Compound & Functional & Remark & Result \\
\hline
pseudomorphic Ir on clean TiC(100) & rev-vdW-DF2 & the same calculation in r2SCAN+rVV10 missed its lab check on wetting & energy change per atom on transferring metal from its unstrained bulk to monolayer 1 (negative when it wets) 0.85 eV; ΔEf (ML 2) per atom vs. unstrained bulk metal 0.29 eV; ΔEf (ML 3) per atom vs. unstrained bulk metal 0.47 eV; change in surface energy on adding the first monolayer, relative to the bulk metal 1.47 J/m^2; adsorption energy per atom of the first monolayer, free-atom reference (positive = exothermic) 6.85 eV \\
fully strained (unrelaxed in-plane) epitaxial Co layer on Pd(111) & rev-vdW-DF2 & the same calculation in r2SCAN+rVV10 missed its lab check on wetting & energy change per atom on transferring metal from its unstrained bulk to monolayer 1 (negative when it wets) 0.56 eV; ΔEf (ML 2) per atom vs. unstrained bulk metal 0.07 eV; ΔEf (ML 3) per atom vs. unstrained bulk metal 0.33 eV; change in surface energy on adding the first monolayer, relative to the bulk metal 1.35 J/m^2; adsorption energy per atom of the first monolayer, free-atom reference (positive = exothermic) 4.61 eV; energy per film atom to move the first monolayer from on top of the substrate to just below its top layer -0.52 eV \\
pseudomorphic Cu on Mo(110) & r2SCAN+rVV10 & this method missed its lab check on wetting & energy change per atom on transferring metal from its unstrained bulk to monolayer 1 (negative when it wets) -0.17 eV; ΔEf (ML 2) per atom vs. unstrained bulk metal 0.13 eV; ΔEf (ML 3) per atom vs. unstrained bulk metal 0.20 eV; change in surface energy on adding the first monolayer, relative to the bulk metal -0.39 J/m^2; adsorption energy per atom of the first monolayer, free-atom reference (positive = exothermic) 4.31 eV; energy per film atom to move the first monolayer from on top of the substrate to just below its top layer 1.12 eV \\
pseudomorphic Rh on Ag(110) & RPBE & the same calculation in r2SCAN+rVV10 missed its lab check on wetting & energy change per atom on transferring metal from its unstrained bulk to monolayer 1 (negative when it wets) 1.48 eV; ΔEf (ML 2) per atom vs. unstrained bulk metal 0.19 eV; ΔEf (ML 3) per atom vs. unstrained bulk metal 0.40 eV; change in surface energy on adding the first monolayer, relative to the bulk metal 1.89 J/m^2; adsorption energy per atom of the first monolayer, free-atom reference (positive = exothermic) 3.51 eV; energy per film atom to move the first monolayer from on top of the substrate to just below its top layer -0.49 eV \\
fully strained (unrelaxed in-plane) epitaxial Rh layer on Nb(110) & RPBE & the same calculation in r2SCAN+rVV10 missed its lab check on wetting & energy change per atom on transferring metal from its unstrained bulk to monolayer 1 (negative when it wets) -0.62 eV; ΔEf (ML 2) per atom vs. unstrained bulk metal 0.64 eV; ΔEf (ML 3) per atom vs. unstrained bulk metal 0.21 eV; change in surface energy on adding the first monolayer, relative to the bulk metal -1.27 J/m^2; adsorption energy per atom of the first monolayer, free-atom reference (positive = exothermic) 5.61 eV; energy per film atom to move the first monolayer from on top of the substrate to just below its top layer 0.30 eV \\
pseudomorphic Co on Ir(111) & RPBE & the same calculation in r2SCAN+rVV10 missed its lab check on wetting & energy change per atom on transferring metal from its unstrained bulk to monolayer 1 (negative when it wets) 0.13 eV; ΔEf (ML 2) per atom vs. unstrained bulk metal 0.00 eV; ΔEf (ML 3) per atom vs. unstrained bulk metal 0.23 eV; change in surface energy on adding the first monolayer, relative to the bulk metal 0.33 J/m^2; adsorption energy per atom of the first monolayer, free-atom reference (positive = exothermic) 4.22 eV; energy per film atom to move the first monolayer from on top of the substrate to just below its top layer -0.23 eV \\
fully strained (unrelaxed in-plane) epitaxial Mo layer on Rh(111) & r2SCAN+rVV10 & this method missed its lab check on wetting; the slab's magnetism may be an artefact & energy change per atom on transferring metal from its unstrained bulk to monolayer 1 (negative when it wets) 0.21 eV; ΔEf (ML 2) per atom vs. unstrained bulk metal 0.38 eV; ΔEf (ML 3) per atom vs. unstrained bulk metal 0.44 eV; change in surface energy on adding the first monolayer, relative to the bulk metal 0.53 J/m^2; adsorption energy per atom of the first monolayer, free-atom reference (positive = exothermic) 5.78 eV; energy per film atom to move the first monolayer from on top of the substrate to just below its top layer -0.83 eV \\
fully strained (unrelaxed in-plane) epitaxial Ti layer on Pt(100) & r2SCAN+rVV10 & this method missed its lab check on wetting & energy change per atom on transferring metal from its unstrained bulk to monolayer 1 (negative when it wets) -1.20 eV; ΔEf (ML 2) per atom vs. unstrained bulk metal -0.16 eV; ΔEf (ML 3) per atom vs. unstrained bulk metal 0.03 eV; change in surface energy on adding the first monolayer, relative to the bulk metal -2.50 J/m^2; adsorption energy per atom of the first monolayer, free-atom reference (positive = exothermic) 6.08 eV; energy per film atom to move the first monolayer from on top of the substrate to just below its top layer -1.75 eV \\
fully strained (unrelaxed in-plane) epitaxial Pb layer on Mg(0001) & GGA-PBEsol & the same calculation in r2SCAN+rVV10 missed its lab check on wetting & energy change per atom on transferring metal from its unstrained bulk to monolayer 1 (negative when it wets) -0.06 eV; ΔEf (ML 2) per atom vs. unstrained bulk metal 0.27 eV; change in surface energy on adding the first monolayer, relative to the bulk metal -0.12 J/m^2; energy per film atom to move the first monolayer from on top of the substrate to just below its top layer 0.13 eV \\
pseudomorphic Ir on clean TaC(100) & rev-vdW-DF2 & the same calculation in r2SCAN+rVV10 missed its lab check on wetting & energy change per atom on transferring metal from its unstrained bulk to monolayer 1 (negative when it wets) 0.92 eV; ΔEf (ML 2) per atom vs. unstrained bulk metal 0.75 eV; ΔEf (ML 3) per atom vs. unstrained bulk metal 0.17 eV; change in surface energy on adding the first monolayer, relative to the bulk metal 1.49 J/m^2; adsorption energy per atom of the first monolayer, free-atom reference (positive = exothermic) 6.79 eV \\
fully strained (unrelaxed in-plane) epitaxial Ir layer on Mo(100) & r2SCAN+rVV10 & this method missed its lab check on wetting; the slab's magnetism may be an artefact & energy change per atom on transferring metal from its unstrained bulk to monolayer 1 (negative when it wets) -0.53 eV; ΔEf (ML 2) per atom vs. unstrained bulk metal 0.85 eV; ΔEf (ML 3) per atom vs. unstrained bulk metal 0.60 eV; change in surface energy on adding the first monolayer, relative to the bulk metal -0.86 J/m^2; adsorption energy per atom of the first monolayer, free-atom reference (positive = exothermic) 8.11 eV; energy per film atom to move the first monolayer from on top of the substrate to just below its top layer 0.84 eV \\
fully strained (unrelaxed in-plane) epitaxial V layer on Al(100) & rev-vdW-DF2 & the same calculation in r2SCAN+rVV10 missed its lab check on wetting & energy change per atom on transferring metal from its unstrained bulk to monolayer 1 (negative when it wets) 1.01 eV; change in surface energy on adding the first monolayer, relative to the bulk metal 1.97 J/m^2; energy per film atom to move the first monolayer from on top of the substrate to just below its top layer -1.11 eV \\
fully strained (unrelaxed in-plane) epitaxial Pd layer on Au(100) & r2SCAN+rVV10 & this method missed its lab check on wetting; this method wrongly makes the bulk metal magnetic & energy change per atom on transferring metal from its unstrained bulk to monolayer 1 (negative when it wets) 0.26 eV; ΔEf (ML 2) per atom vs. unstrained bulk metal 0.06 eV; ΔEf (ML 3) per atom vs. unstrained bulk metal 0.00 eV; change in surface energy on adding the first monolayer, relative to the bulk metal 0.49 J/m^2 \\
fully strained (unrelaxed in-plane) epitaxial Ti layer on Ag(110) & GGA-PBEsol & the same calculation in r2SCAN+rVV10 missed its lab check on wetting & energy change per atom on transferring metal from its unstrained bulk to monolayer 1 (negative when it wets) 0.97 eV; ΔEf (ML 2) per atom vs. unstrained bulk metal 0.03 eV; ΔEf (ML 3) per atom vs. unstrained bulk metal -0.30 eV; change in surface energy on adding the first monolayer, relative to the bulk metal 1.34 J/m^2; adsorption energy per atom of the first monolayer, free-atom reference (positive = exothermic) 4.85 eV; energy per film atom to move the first monolayer from on top of the substrate to just below its top layer -0.55 eV \\
pseudomorphic V on clean MgO(100) & r2SCAN+rVV10 & this method missed its lab check on wetting & energy change per atom on transferring metal from its unstrained bulk to monolayer 1 (negative when it wets) 1.69 eV; ΔEf (ML 2) per atom vs. unstrained bulk metal 0.08 eV; ΔEf (ML 3) per atom vs. unstrained bulk metal -0.04 eV; change in surface energy on adding the first monolayer, relative to the bulk metal 3.07 J/m^2; adsorption energy per atom of the first monolayer, free-atom reference (positive = exothermic) 3.22 eV \\
fully strained (unrelaxed in-plane) epitaxial Zn layer on Cu(111) & RPBE & the same calculation in r2SCAN+rVV10 missed its lab check on wetting & energy change per atom on transferring metal from its unstrained bulk to monolayer 1 (negative when it wets) -0.29 eV; ΔEf (ML 2) per atom vs. unstrained bulk metal -0.07 eV; ΔEf (ML 3) per atom vs. unstrained bulk metal 0.05 eV; change in surface energy on adding the first monolayer, relative to the bulk metal -0.78 J/m^2; adsorption energy per atom of the first monolayer, free-atom reference (positive = exothermic) 1.03 eV; energy per film atom to move the first monolayer from on top of the substrate to just below its top layer 0.25 eV \\
fully strained (unrelaxed in-plane) epitaxial Re layer on Ir(110) & r2SCAN+rVV10 & this method missed its lab check on wetting & energy change per atom on transferring metal from its unstrained bulk to monolayer 1 (negative when it wets) 0.01 eV; ΔEf (ML 2) per atom vs. unstrained bulk metal 0.16 eV; ΔEf (ML 3) per atom vs. unstrained bulk metal -0.15 eV; change in surface energy on adding the first monolayer, relative to the bulk metal 0.02 J/m^2; adsorption energy per atom of the first monolayer, free-atom reference (positive = exothermic) 7.95 eV; energy per film atom to move the first monolayer from on top of the substrate to just below its top layer -0.57 eV \\
fully strained (unrelaxed in-plane) epitaxial Ru layer on Ta(110) & RPBE & the same calculation in r2SCAN+rVV10 missed its lab check on wetting & energy change per atom on transferring metal from its unstrained bulk to monolayer 1 (negative when it wets) -0.28 eV; ΔEf (ML 2) per atom vs. unstrained bulk metal 0.85 eV; ΔEf (ML 3) per atom vs. unstrained bulk metal 0.36 eV; change in surface energy on adding the first monolayer, relative to the bulk metal -0.56 J/m^2; adsorption energy per atom of the first monolayer, free-atom reference (positive = exothermic) 6.25 eV; energy per film atom to move the first monolayer from on top of the substrate to just below its top layer 0.08 eV \\
pseudomorphic Nb on W(100) & GGA-PBEsol & the same calculation in r2SCAN+rVV10 missed its lab check on wetting & energy change per atom on transferring metal from its unstrained bulk to monolayer 1 (negative when it wets) -0.88 eV; ΔEf (ML 2) per atom vs. unstrained bulk metal -0.03 eV; ΔEf (ML 3) per atom vs. unstrained bulk metal -0.10 eV; change in surface energy on adding the first monolayer, relative to the bulk metal -1.41 J/m^2; energy per film atom to move the first monolayer from on top of the substrate to just below its top layer 0.91 eV \\
fully strained (unrelaxed in-plane) epitaxial Cu layer on Fe(110) & r2SCAN+rVV10 & this method missed its lab check on wetting & energy change per atom on transferring metal from its unstrained bulk to monolayer 1 (negative when it wets) -0.14 eV; ΔEf (ML 2) per atom vs. unstrained bulk metal -0.03 eV; ΔEf (ML 3) per atom vs. unstrained bulk metal 0.07 eV; change in surface energy on adding the first monolayer, relative to the bulk metal -0.40 J/m^2; adsorption energy per atom of the first monolayer, free-atom reference (positive = exothermic) 4.28 eV; energy per film atom to move the first monolayer from on top of the substrate to just below its top layer 0.44 eV \\
pseudomorphic Zn on Al(100) & rev-vdW-DF2 & the same calculation in r2SCAN+rVV10 missed its lab check on wetting & energy change per atom on transferring metal from its unstrained bulk to monolayer 1 (negative when it wets) 0.00 eV; ΔEf (ML 2) per atom vs. unstrained bulk metal 0.05 eV; ΔEf (ML 3) per atom vs. unstrained bulk metal 0.02 eV; change in surface energy on adding the first monolayer, relative to the bulk metal -0.01 J/m^2; adsorption energy per atom of the first monolayer, free-atom reference (positive = exothermic) 1.11 eV; energy per film atom to move the first monolayer from on top of the substrate to just below its top layer 0.05 eV \\
pseudomorphic Hf on clean TiN(100) & RPBE & the same calculation in r2SCAN+rVV10 missed its lab check on wetting & energy change per atom on transferring metal from its unstrained bulk to monolayer 1 (negative when it wets) 0.40 eV; ΔEf (ML 2) per atom vs. unstrained bulk metal 0.05 eV; ΔEf (ML 3) per atom vs. unstrained bulk metal 0.12 eV; change in surface energy on adding the first monolayer, relative to the bulk metal 0.72 J/m^2; adsorption energy per atom of the first monolayer, free-atom reference (positive = exothermic) 5.49 eV \\
fully strained (unrelaxed in-plane) epitaxial Ru layer on Au(100) & r2SCAN+rVV10 & this method missed its lab check on wetting & energy change per atom on transferring metal from its unstrained bulk to monolayer 1 (negative when it wets) 1.78 eV; ΔEf (ML 2) per atom vs. unstrained bulk metal -0.18 eV; ΔEf (ML 3) per atom vs. unstrained bulk metal 0.84 eV; change in surface energy on adding the first monolayer, relative to the bulk metal 3.40 J/m^2; adsorption energy per atom of the first monolayer, free-atom reference (positive = exothermic) 4.89 eV; energy per film atom to move the first monolayer from on top of the substrate to just below its top layer -0.74 eV \\
fully strained (unrelaxed in-plane) epitaxial Ag layer on Os(0001) & RPBE & the same calculation in r2SCAN+rVV10 missed its lab check on wetting & energy change per atom on transferring metal from its unstrained bulk to monolayer 1 (negative when it wets) -0.24 eV; ΔEf (ML 2) per atom vs. unstrained bulk metal 0.06 eV; ΔEf (ML 3) per atom vs. unstrained bulk metal 0.12 eV; change in surface energy on adding the first monolayer, relative to the bulk metal -0.59 J/m^2; adsorption energy per atom of the first monolayer, free-atom reference (positive = exothermic) 2.26 eV; energy per film atom to move the first monolayer from on top of the substrate to just below its top layer 1.66 eV \\
fully strained (unrelaxed in-plane) epitaxial Pt layer on Ag(110) & GGA-PBEsol & the same calculation in r2SCAN+rVV10 missed its lab check on wetting & energy change per atom on transferring metal from its unstrained bulk to monolayer 1 (negative when it wets) 0.78 eV; change in surface energy on adding the first monolayer, relative to the bulk metal 1.08 J/m^2; energy per film atom to move the first monolayer from on top of the substrate to just below its top layer -0.61 eV \\
fully strained (unrelaxed in-plane) epitaxial Re layer on Fe(100) & r2SCAN+rVV10 & this method missed its lab check on wetting & energy change per atom on transferring metal from its unstrained bulk to monolayer 1 (negative when it wets) 0.88 eV; ΔEf (ML 2) per atom vs. unstrained bulk metal 0.08 eV; ΔEf (ML 3) per atom vs. unstrained bulk metal 0.21 eV; change in surface energy on adding the first monolayer, relative to the bulk metal 1.72 J/m^2; adsorption energy per atom of the first monolayer, free-atom reference (positive = exothermic) 7.08 eV; energy per film atom to move the first monolayer from on top of the substrate to just below its top layer -0.44 eV \\
fully strained (unrelaxed in-plane) epitaxial Ni layer on Ir(111) & GGA-PBEsol & the same calculation in r2SCAN+rVV10 missed its lab check on wetting & energy change per atom on transferring metal from its unstrained bulk to monolayer 1 (negative when it wets) 0.07 eV; ΔEf (ML 2) per atom vs. unstrained bulk metal 0.17 eV; ΔEf (ML 3) per atom vs. unstrained bulk metal 0.25 eV; change in surface energy on adding the first monolayer, relative to the bulk metal 0.17 J/m^2; adsorption energy per atom of the first monolayer, free-atom reference (positive = exothermic) 5.39 eV; energy per film atom to move the first monolayer from on top of the substrate to just below its top layer -0.02 eV \\
fully strained (unrelaxed in-plane) epitaxial Ru layer on Ni(111) & r2SCAN+rVV10 & this method missed its lab check on wetting & energy change per atom on transferring metal from its unstrained bulk to monolayer 1 (negative when it wets) 0.83 eV; ΔEf (ML 2) per atom vs. unstrained bulk metal 0.70 eV; ΔEf (ML 3) per atom vs. unstrained bulk metal 0.77 eV; change in surface energy on adding the first monolayer, relative to the bulk metal 2.57 J/m^2; adsorption energy per atom of the first monolayer, free-atom reference (positive = exothermic) 5.84 eV; energy per film atom to move the first monolayer from on top of the substrate to just below its top layer 0.04 eV \\
fully strained (unrelaxed in-plane) epitaxial Re layer on Pt(110) & rev-vdW-DF2 & the same calculation in r2SCAN+rVV10 missed its lab check on wetting & energy change per atom on transferring metal from its unstrained bulk to monolayer 1 (negative when it wets) 0.84 eV; ΔEf (ML 2) per atom vs. unstrained bulk metal 0.00 eV; ΔEf (ML 3) per atom vs. unstrained bulk metal -0.24 eV; change in surface energy on adding the first monolayer, relative to the bulk metal 1.21 J/m^2; adsorption energy per atom of the first monolayer, free-atom reference (positive = exothermic) 7.25 eV; energy per film atom to move the first monolayer from on top of the substrate to just below its top layer -0.97 eV \\
pseudomorphic Co on Zn(0001) & rev-vdW-DF2 & the same calculation in r2SCAN+rVV10 missed its lab check on wetting & energy change per atom on transferring metal from its unstrained bulk to monolayer 1 (negative when it wets) 0.96 eV; ΔEf (ML 2) per atom vs. unstrained bulk metal -0.08 eV; ΔEf (ML 3) per atom vs. unstrained bulk metal 0.17 eV; change in surface energy on adding the first monolayer, relative to the bulk metal 2.56 J/m^2; adsorption energy per atom of the first monolayer, free-atom reference (positive = exothermic) 4.21 eV; energy per film atom to move the first monolayer from on top of the substrate to just below its top layer -0.72 eV \\
fully strained (unrelaxed in-plane) epitaxial V layer on Au(100) & rev-vdW-DF2 & the same calculation in r2SCAN+rVV10 missed its lab check on wetting & energy change per atom on transferring metal from its unstrained bulk to monolayer 1 (negative when it wets) 1.18 eV; change in surface energy on adding the first monolayer, relative to the bulk metal 2.20 J/m^2; energy per film atom to move the first monolayer from on top of the substrate to just below its top layer -1.18 eV \\
pseudomorphic Al on Ta(110) & GGA-PBEsol & the same calculation in r2SCAN+rVV10 missed its lab check on wetting & energy change per atom on transferring metal from its unstrained bulk to monolayer 1 (negative when it wets) -0.77 eV; ΔEf (ML 2) per atom vs. unstrained bulk metal -0.09 eV; ΔEf (ML 3) per atom vs. unstrained bulk metal 0.05 eV; change in surface energy on adding the first monolayer, relative to the bulk metal -1.62 J/m^2; adsorption energy per atom of the first monolayer, free-atom reference (positive = exothermic) 4.58 eV; energy per film atom to move the first monolayer from on top of the substrate to just below its top layer 0.71 eV \\